Simulation summary

Compound  Case  Method  Remark  Result
Ag_6 on TiN(111) with the next N plane completely substituted by NH groups  minimum-energy surface-parallel geometry  r²SCAN+rVV10  an idealized termination  r_min(Ag-Ag) within the cluster 2.68 Å; nearest-neighbor distance to a surface H atom 2.43 Å; Bader charge transfer from the cluster to the support (positive when the cluster loses electrons) -0.08 e; total Hirshfeld spin moment of the cluster 0.0 μB; energy to detach the cluster from the support with its shape held frozen (positive if bound) 1.73 eV
a 5-atom Ag cluster on bare α-Al2O3(0001)  lowest heaped or upright form  r²SCAN+rVV10  -  r_min(Ag-Ag) within the cluster 2.66 Å; nearest-neighbor distance to a surface O atom 2.33 Å; Bader charge transfer from the cluster to the support (positive when the cluster loses electrons) 0.12 e; total Hirshfeld spin moment of the cluster 0.7 μB; energy to detach the cluster from the support with its shape held frozen (positive if bound) 3.69 eV
adsorbed Ag cluster of size n = 4 on Cu(111)  minimum-energy surface-parallel geometry  r²SCAN+rVV10  -  r_min(Ag-Ag) within the cluster 2.80 Å; nearest-neighbor distance to a surface Cu atom 2.53 Å; Bader charge transfer from the cluster to the support (positive when the cluster loses electrons) -0.06 e; total Hirshfeld spin moment of the cluster 0.0 μB; energy to detach the cluster from the support with its shape held frozen (positive if bound) 6.68 eV
a 3-atom Ag cluster on bare TaC(100)  lowest heaped or upright form  r²SCAN+rVV10  -  r_min(Ag-Ag) within the cluster 2.63 Å; nearest-neighbor distance to a surface C atom 2.16 Å; Bader charge transfer from the cluster to the support (positive when the cluster loses electrons) -0.05 e; total Hirshfeld spin moment of the cluster 0.0 μB; energy to detach the cluster from the support with its shape held frozen (positive if bound) 3.50 eV
a 6-atom Ag cluster on bare Ge(100), with buckled dimers (p(2×2))  lowest heaped or upright form  r²SCAN+rVV10  may include a change of the surface itself; an atom lies within the surface  r_min(Ag-Ag) within the cluster 2.74 Å; nearest-neighbor distance to a surface Ge atom 2.55 Å; Bader charge transfer from the cluster to the support (positive when the cluster loses electrons) 0.39 e; total Hirshfeld spin moment of the cluster 0.0 μB; energy to detach the cluster from the support with its shape held frozen (positive if bound) 8.68 eV
Ag_4 on clean InP(110)  minimum-energy surface-parallel geometry  r²SCAN+rVV10  the flat form isn't level  r_min(Ag-Ag) within the cluster 2.65 Å; nearest-neighbor distance to a surface P atom 2.46 Å; Bader charge transfer from the cluster to the support (positive when the cluster loses electrons) 0.16 e; total Hirshfeld spin moment of the cluster 0.0 μB; energy to detach the cluster from the support with its shape held frozen (positive if bound) 5.36 eV
a 3-atom Ag cluster on α-cristobalite SiO2(101) with 4.9 single silanols per nm²  lowest heaped or upright form  r²SCAN+rVV10  -  r_min(Ag-Ag) within the cluster 2.63 Å; nearest-neighbor distance to a surface O atom 2.33 Å; Bader charge transfer from the cluster to the support (positive when the cluster loses electrons) 0.08 e; total Hirshfeld spin moment of the cluster 0.9 μB; energy to detach the cluster from the support with its shape held frozen (positive if bound) 1.21 eV
adsorbed Ag cluster of size n = 6 on W(110)  minimum-energy surface-parallel geometry  r²SCAN+rVV10  -  r_min(Ag-Ag) within the cluster 2.85 Å; nearest-neighbor distance to a surface W atom 2.70 Å; Bader charge transfer from the cluster to the support (positive when the cluster loses electrons) -1.14 e; total Hirshfeld spin moment of the cluster 0.0 μB; energy to detach the cluster from the support with its shape held frozen (positive if bound) 11.46 eV